Simulation summary

Ba-Au compound Ba3Au2 (R-3m, no. 166)
functional: r2SCAN+rVV10
D(E_F): 0.40 per eV per atom

copper chromium sulfide Cu4CrS4 (I-42m, no. 121)
functional: DFT-r2SCAN
D(E_F): 0.24 per eV per atom

Zr-Be-Zn compound Zr2Be2Zn (Cmmm, no. 65)
functional: DFT-r2SCAN
D(E_F): 0.49 per eV per atom

niobium manganese ruthenium boride Nb5MnRu10B4 (P4/m, no. 83)
functional: DFT-r2SCAN
D(E_F): 0.36 per eV per atom

Ti4CrRu3 (P4/mmm)
functional: DFT-r2SCAN
D(E_F): 0.51 per eV per atom

Hf6Fe5Rh (Immm)
functional: DFT-r2SCAN
D(E_F): 0.41 per eV per atom

lanthanum scandium antimonide LaSc5Sb6 (C2/m, no. 12)
functional: r2SCAN+rVV10
D(E_F): 0.14 per eV per atom

Ta-Mo-Co compound Ta2MoCo (Fm-3m, no. 225)
functional: DFT-r2SCAN
D(E_F): 0.57 per eV per atom

calcium magnesium rhodium antimonide Ca2MgRh4Sb3 (P-4m2, no. 115)
functional: DFT-r2SCAN
D(E_F): 0.57 per eV per atom

Ca-Cu-Ga compound Ca3Cu2Ga3 (Cmcm, no. 63)
functional: DFT-r2SCAN
D(E_F): 0.56 per eV per atom

Mo2CoPt (Pmmm)
functional: DFT-r2SCAN
D(E_F): 0.47 per eV per atom

half-Heusler MgCuSb
functional: DFT-r2SCAN
D(E_F): 0.11 per eV per atom

Y2CuSi3 (Imm2)
functional: DFT-r2SCAN
D(E_F): 0.32 per eV per atom

Y2NiRh (P21/m)
functional: DFT-r2SCAN
D(E_F): 0.59 per eV per atom

magnesium protactinium oxide MgPa4O10 (I4/m, no. 87)
functional: DFT-r2SCAN
D(E_F): 0.40 per eV per atom

Zr2TiNi2Pd2As4 (Pm)
functional: DFT-r2SCAN
D(E_F): 0.14 per eV per atom

Ca-Ag-In-Al compound Ca2Ag4InAl3 (P-4m2, no. 115)
functional: DFT-r2SCAN
D(E_F): 0.42 per eV per atom

Sr-Pd-In compound Sr2Pd2In (C2/c, no. 15)
functional: DFT-r2SCAN
D(E_F): 0.31 per eV per atom

Ca-Pd-Au compound CaPd2Au5 (Pbam, no. 55)
functional: DFT-r2SCAN
D(E_F): 0.25 per eV per atom

NbNi15Sn4 (P4/mmm)
functional: DFT-r2SCAN
D(E_F): 0.20 per eV per atom

zirconium indium antimonide ZrIn2Sb (P4mm, no. 99)
functional: DFT-r2SCAN
D(E_F): 0.41 per eV per atom

La3Mg3In8 (Immm)
functional: DFT-r2SCAN
D(E_F): 0.37 per eV per atom

hafnium gallium silicide Hf4GaSi (P4/mcc, no. 124)
functional: DFT-r2SCAN
D(E_F): 0.59 per eV per atom

Cr2Pd6Pt (Fmmm)
functional: DFT-r2SCAN
D(E_F): 1.06 per eV per atom

sodium yttrium fluoride Na3YF7 (Cm, no. 8)
functional: DFT-r2SCAN
D(E_F): 0.065 per eV per atom

MgCu3Al9 (C2/m)
functional: DFT-r2SCAN
D(E_F): 0.32 per eV per atom

Sr-Ca-Pt-Sn compound Sr2CaPt4Sn3 (P-4m2, no. 115)
functional: DFT-r2SCAN
D(E_F): 0.51 per eV per atom

Y-Ag-Al compound Y4AgAl3 (P4/mmm, no. 123)
functional: DFT-r2SCAN
D(E_F): 0.56 per eV per atom

lanthanum magnesium nickel germanide LaMgNiGe2 (P4/nmm, no. 129)
functional: DFT-r2SCAN
D(E_F): 0.34 per eV per atom

W2Rh9Pt (P4/mmm)
functional: DFT-r2SCAN
D(E_F): 0.79 per eV per atom

calcium scandium zirconium nitride CaSc2Zr3N6 (C2/m, no. 12)
functional: DFT-r2SCAN
D(E_F): 0.20 per eV per atom

Pr3Tl (Pm-3m)
functional: DFT-r2SCAN
D(E_F): 1.01 per eV per atom